{"compound": "GeH2Sr3", "space_group": "Cmcm", "method": "r2SCANh", "E_f [eV/atom]": -0.61}
{"compound": "YZrF7", "space_group": "P21/m", "method": "PBE", "E_f [eV/atom]": -3.92}
{"compound": "FeNi2O6Os", "space_group": "R3", "method": "r2SCAN+U", "E_f [eV/atom]": -1.34}
{"compound": "KMnF4 (potassium tetrafluoromanganate(III))", "space_group": "C2/m", "method": "r2SCAN+U+rVV10", "E_f [eV/atom]": -2.90}
{"compound": "YRhGa", "space_group": "Pnma", "method": "r2SCAN", "E_f [eV/atom]": -0.94}
{"compound": "LiMg2Rh", "space_group": "P63/mmc", "method": "r2SCAN", "E_f [eV/atom]": -0.22}
{"compound": "Ca4Mg7N8", "space_group": "P3m1", "method": "r2SCAN", "E_f [eV/atom]": -0.90}
{"compound": "MnGeO3", "space_group": "Im-3", "method": "r2SCAN", "E_f [eV/atom]": -1.75}
{"compound": "Cs2NaAlF6", "space_group": "Fm-3m", "method": "r2SCAN", "E_f [eV/atom]": -3.42}
{"compound": "AuCrF6K2", "space_group": "I4/mmm", "method": "r2SCAN+U", "E_f [eV/atom]": -2.52}
{"compound": "BFO3Si", "space_group": "R3", "method": "r2SCAN", "E_f [eV/atom]": -2.87}
{"compound": "C3Li3Nb2Sc2", "space_group": "P-3m1", "method": "r2SCAN", "E_f [eV/atom]": -0.47}
{"compound": "Sr2NiWO6 (strontium nickel tungstate)", "space_group": "I4/m", "method": "r2SCAN+U", "E_f [eV/atom]": -2.63}
{"compound": "AgMgP", "space_group": "F-43m", "method": "r2SCAN", "E_f [eV/atom]": -0.41}
{"compound": "Mn7O12", "space_group": "C2/m", "method": "r2SCAN+U", "E_f [eV/atom]": -1.86}
{"compound": "Mg2N2Zn", "space_group": "C2/c", "method": "r2SCAN", "E_f [eV/atom]": -0.59}